First-principles data

Within r2SCAN+rVV10//rev-vdW-DF2, SiHOC(CH3)(CHC(CH3)(O))(ads) → SiOC(CH3)(CHC(CH3)(O))(ads) + H(ads) on Rh(100) (remark: the same calculation in rev-vdW-DF2 missed its lab check; the path may rise further; only an estimate, as no saddle converged) is found to have an energy barrier for the surface reaction from the adsorbed initial state of 0.72 eV.
Within RPBE, a single W adatom on Mo(110) with 0.25 ML Cr substituted into the top layer (remark: the same calculation in r2SCAN+rVV10 missed its lab check on metal adatoms; the added element's arrangement is assumed) is found to have an adatom adsorption energy, E_ads = E(slab+atom) − E(slab) − E(atom) of -6.336 eV.
Within r2SCAN+rVV10, a Pca2_1 HfO2(111) ferroelectric capacitor with Cr(111) electrodes under short-circuit boundary conditions (6 cation planes thick, bcc Cr strained to fit the film, abrupt single-domain model, polarization counted from cubic fluorite) (remark: not checked against measurements) is found to have a mean bulk cation–anion polar displacement along the out-of-plane direction of 0.17 Å.
Within DD-r2SCAN, a Zr–O defect pair (Zr_Si–O_i) in quartz (silica) [P3221, #154] (net spin 1 μB at charge +1 and 0 μB at charge 0) (remark: it has rearranged away from the named sites) is found to have a mass-weighted atomic displacement between the relaxed +1 and 0 charge states of 12.91 amu^½ Å and a maximum atomic displacement between charge states +1 and 0 of 1.17 Å.
Within ωB97X-D3(BJ), the reactant complex of the gas-phase abstraction Rh(MeCp)(chd) + H → Rh(cyclo[CH2CHCHCHCHCH])(MeCp) + H2 (doublet; chd: 1,3-cyclohexadiene) is found to have a C–H distance (bond broken in the reaction) of 1.10 Å, a Mayer bond order (MBO) of the C–H bond cleaved during the reaction of 0.92, a H–H distance (bond formed in the reaction) of 2.20 Å and a bond order (Mayer) of the H-H bond created by the reaction of 0.00.
A Zn atom (bonded to 4 O; 2.80 Å from the defect) at an O vacancy holding two H (charge +2; as one H on metal and a hydroxyl; the missing O was bonded to 1 In, 2 Ga and 1 Zn; nearest metals Ga at 1.8 Å, Ga at 2.3 Å, In at 2.4 Å, Zn at 2.8 Å and Ga at 3.4 Å) in amorphous multicomponent oxide with In, Ga and Zn cations in a mole ratio of 2:3:1 was studied in LAK on r2SCAN geometries (remark: such values missed their lab check; a learned potential made the glass), where its C_Q(⁶⁷Zn) equals 37.9 MHz.
Within DD-r2SCAN, a H interstitial in cubic yttrium oxide [Ia-3, #206] (net spin 0 μB at charge +1 and 1 μB at charge 0) (remark: one charge is never the lowest (negative U)) is found to have a mass-weighted atomic displacement between the relaxed +1 and 0 charge states of 2.90 amu^½ Å and a maximum atomic displacement between charge states +1 and 0 of 0.15 Å.
Within DD-PBE0 on HSE06 geometries, a Sc–Ta defect pair (Sc_Hf–Ta_Hf) in HfZrO4 (HZO) [Pc, #7] (polar orthorhombic phase, Hf and Zr in alternate (001) planes, charge +1, spin 1/2, about C1 symmetry, nucleus: Ta with 7 O at 1.92 to 2.24 Å, part of the defect, 4.35 Å from the atom with the most spin) (remark: transition-metal guests' couplings missed their lab check; the PAW potential made test molecules' isotropic parts too large; the isotropic part lacks core polarization) is found to have an isotropic part a_iso of the ¹⁸¹Ta hyperfine tensor of 1.38 MHz.
the carbon-depositing step CH2C* → CH2* + C* on mixed cobalt/silicon-terminated CoSi2(110) was studied in r2SCAN+rVV10//rev-vdW-DF2 (remark: not checked against measurements), where its surface reaction energy ΔE, each adsorbate in its own cell equals -0.13 eV.
Within harmonic transition-state theory on RPBE//rev-vdW-DF2, Al(C2H5)* → Al* + C2H5* (Ni2Al3(10-11), Al-terminated) (remark: the barrier may be too low, as DFT didn't follow the whole path) is found to have a lg(k_fwd/s⁻¹) at 200 °C of 2.7, a lg(k_fwd/s⁻¹) at 300 °C of 4.5, a lg(k_fwd/s⁻¹) at 400 °C of 5.7 and a log10 of the backward rate constant in site⁻¹ s⁻¹ at 300 °C and unit coverages of 3.7.
Within r2SCAN molecular dynamics, the recoil ejection of Cl from the surface of Si(111) with an on-top H monolayer (one per top Si) plus an additional 3.5 HCl per nm² (kick along the outward normal to the Cl atom, which has 1 Cl-Si bond to the surface and is outermost, 1.15 nm² cell at 0 K, one trajectory after a recoil of 4.271 eV, the departing fragment being the kicked atoms with any ligands that hung on them, less any that have broken away) is found to have a surface-normal kinetic energy of the escaping fragment at 293.94 fs of 0.06 eV.
Within GGA-PBEsol, the band of the symmetric Hf-F stretch of F bonded to two Hf (one mode per cell) on amorphous HfO2 with a surface fluorine concentration of 6.7 at./nm² (1.2 nm² cell) (remark: one small patch, and a learned potential made the glass) is found to have a mean internuclear distance r of the bonds taking part in the stretch of 2.112 Å.
Within LAK on r2SCAN+rVV10 geometries, 2H-MoS2 (P63/mmc) with F on 6.25% of the S sites (2.3×10²¹ cm⁻³) (bulk layered crystal, periodic array of neutral dopants, at the undoped r2SCAN+rVV10 lattice, site symmetry m, no spin-orbit coupling) (remark: not checked against measurements; another form is close in energy, and other methods may prefer it) is found to have a ΔE on doping (lowest sublevel of the split CB edge, majority spin) of -0.229 eV, a spectral weight carried by the lowest component of the split majority-spin conduction band edge of 24 %, a doping-induced shift of the second-lowest sublevel of the split conduction band edge (majority spin) of -0.051 eV, a spectral weight of the second-lowest level into which the conduction band edge splits, majority spin of 14 %, a doping-induced energy shift of the 3rd-lowest sublevel of the split conduction band edge, majority spin of 0.053 eV and a spectral weight of the third-lowest level into which the conduction band edge splits, majority spin of 19 %.
The band of the Mo-Cl stretch of Cl bonded to Mo (mixed with the antisymmetric Ti-N stretch of N bonded to Mo and three Ti; one mode per cell) at the reacting site after the step N-H* + MoO2Cl2 → N-MoO2Cl* + HCl on TiN(111) terminated by a full monolayer of NH on the next-layer N sites (0.9 nm² cell) was studied in rev-vdW-DF2 (remark: an idealized termination; the product may have lower forms), where its mean internuclear distance r of the bonds taking part in the stretch equals 2.318 Å.
An O atom (bonded to 4 Zn; 3.09 Å from the defect) at interstitial H (charge -1; as H on metal; nearest metals Zn at 1.6 Å, Ga at 2.6 Å, Zn at 2.7 Å, Zn at 3.0 Å and Ga at 3.0 Å) in amorphous ternary oxide containing gallium and zinc in a mole ratio of 1 to 5 was studied in LAK on r2SCAN geometries (remark: such values missed their lab check; a learned potential made the glass; usually not the lowest form at this charge; includes a lasting rearrangement of the glass; the sign means little, as η is near 1), where its C_Q(¹⁷O) equals 1.27 MHz.
a periodic anatase TiO2/SiO2 (100) heterostructure (2 and 2 cation planes in turn, stress-free, space group P2/m, the ideal anatase cell's axes, single domain at 0 K and fixed strain) was studied in r2SCAN+rVV10 with PBEsol's Born charges and ε∞ (remark: this method missed its lab check), where its smallest principal static dielectric constant εs,min equals 10.9, its intermediate principal value of the static permittivity tensor equals 14.6 and its largest principal component of the total (electronic + ionic) static dielectric tensor equals 24.4.
Within r2SCAN + Kubo-Greenwood on PBEsol geometries, silicon atoms randomly occupying aluminum lattice sites in CuAl2 (copper dialuminide) [I4/mcm, #140] (6.2 per 100 lattice sites, or 9% of the Al sites, atoms at rest, averaged over directions) is found to have a ρ0 of 8.5 μΩ·cm and a residual resistivity per unit defect concentration of 1.4 μΩ cm per % of sites.
gaseous Si(OtBu) (name: (tert-butoxo)silicon) was studied in binary-encounter-Bethe (BEB) theory on Hartree-Fock orbitals with an ωB97M-V threshold (remark: this method missed its lab check), where its maximum total ionisation cross section by electron impact equals 15.4 Å².
Within r2SCAN+rVV10, a Si dangling bond (backed by three Si, a centre of the Pb family) near the interface of interface between SiO2 and Si(110) (0.9 Å into the Si from interface 1, total charge 0, reaction: Si• + H2S → Si-SH + H) (remark: one path at one site in one model; the bonds that change differ from those named; the released atom ends up bonded, not free; not checked against measurements) is found to have a transition-state energy, ETS, with the bare neutral dangling bond and H2S in the gas phase as the energy zero of 0.61 eV.
Within TASK on r2SCAN geometries, Mg-substituted GaSb (F-43m, Ga-site dopant fraction 6.25%, dopant concentration 1.1×10²¹ cm⁻³) (periodic array of neutral dopants, at the undoped r2SCAN+rVV10 lattice, no spin-orbit coupling) (remark: not checked against measurements) is found to have a hole Fermi energy measured down from the top of the valence band of 0.379 eV and a depth of EF below the CB edge of 1.362 eV.
the formation of MoCl6 from MoCl4 and Cl2 by gas-phase oxidative addition was studied in PBE0-D3(BJ)//ωB97X-D3(BJ) (remark: the same calculation in ωB97M-V missed its lab check on transition metals' reaction enthalpies), where its ΔH_rxn at 298 K equals -60.5 kJ/mol.
an adatom of Ti on free-standing monolayer WS2 (2H) under 2% biaxial compression was studied in rev-vdW-DF2 (remark: the same atoms are lower as another defect; not checked against measurements), where its E_form of the neutral defect relative to bulk hcp Ti equals 3.22 eV.
Within r2SCAN+rVV10, yttrium-doped bulk AlN in the graphite-like hexagonal phase (sheets held planar, 25% doping on a cation basis, dopants filling neighboring sheets one by one) (stress-free, Al36Y12N48 cell) (remark: not checked against measurements) is found to have an energy relative to the wurtzite phase of 317.2 meV per formula unit.
Within PBE0-D3(BJ) on r2SCAN+rVV10 geometries, the reaction Si-O + NH3 → Si-NH2 + H-O of one molecule with one Si-O bond in non-crystalline ZrSiO4 (at one 1.68 Å bond picked as typical, with the attacked Si bonded to 4 O, and the leaving O to 2 Si and 1 Zr at angles of 87° and 123° to the bond) (remark: barely checked against measurements; a learned potential made the glass; other bonds change too; probably about 0.2 eV too low, to judge by coupled cluster on molecules; the search is unsure in glasses with a metal; the highest of 3 saddles; a higher saddle may lie on the way) is found to have an energy of the transition state with respect to the separated reactants (free molecule and glass) of 2.33 eV.